First-principles data

Formula	Case	Method	Remark	Result
ScSi(010) surface reaction cyclo[C(CH3)(SiI)CHCHCHCH](ad) → cyclo[C(CH3)(Si)CHCHCHCH](ad) + I(ad) (Sc/Si-terminated, axis convention c < a < b)	-	harmonic transition-state theory on RPBE//rev-vdW-DF2	-	lg(k_fwd/s⁻¹) at 200 °C 12.8; lg(k_fwd/s⁻¹) at 300 °C 12.8; lg(k_fwd/s⁻¹) at 400 °C 12.7; log₁₀(k_−1/s⁻¹), reverse step, per site with θ = 1 for each reacting adsorbate, T = 300 °C -11.9
SiClF3(ads) → SiF3(ads) + Cl(ads) on CoSi2(110) with mixed Co/Si termination	-	harmonic transition-state theory on r2SCAN+rVV10//rev-vdW-DF2	the same calculation in rev-vdW-DF2 missed its lab check on barriers	lg(k_fwd/s⁻¹) at 200 °C 5.8; lg(k_fwd/s⁻¹) at 300 °C 6.8; lg(k_fwd/s⁻¹) at 400 °C 7.6; log₁₀(k_−1/s⁻¹), reverse step, per site with θ = 1 for each reacting adsorbate, T = 300 °C -0.7; log10 of the reactive uptake coefficient per gas-surface collision at T = 300 °C -5.8
reaction Ru(cyclo[C(CH(CH3)2)CHCHC(CH2)CHCH])(chd)* → Ru(chd)* + cyclo[C(CH(CH3)2)CHCHC(CH2)CHCH]* on Ru(0001)	chd: 1,3-cyclohexadiene	harmonic transition-state theory on r2SCAN+rVV10//rev-vdW-DF2	the same calculation in rev-vdW-DF2 missed its lab check on barriers; an adsorbate's ring lies on the surface, and has nearly left its metal	lg(k_fwd/s⁻¹) at 200 °C 3.2; lg(k_fwd/s⁻¹) at 300 °C 4.9; lg(k_fwd/s⁻¹) at 400 °C 6.1
hydrogen transfer to the surface (SiH3N(CH3)2* → SiH2N(CH3)2* + H*) on Si-terminated C54-TiSi2(111) with an initial F adatom density of 13.2 nm⁻²	supercell area of 1.36 nm²	harmonic transition-state theory on r2SCAN+rVV10//rev-vdW-DF2	the same calculation in rev-vdW-DF2 missed its lab check on clean surfaces' barriers; the surface itself rearranges; the layer rearranges into a lower form than its reference; it may split as it lands; the layer has a lower arrangement that the search missed; the barrier may be too high, as the path starts above the reactants' lowest state; counts from the reactant's rearranged layer; the top may be too high, as its layer is in a higher form than the reactant's; the search may have missed a lower arrangement of the layer; may include a further rebuilding of the surface; the layer is metastable; may be too fast, as any rise to the separated fragments isn't counted	lg(k_fwd/s⁻¹) at 200 °C 0.5; lg(k_fwd/s⁻¹) at 300 °C 2.9; lg(k_fwd/s⁻¹) at 400 °C 4.6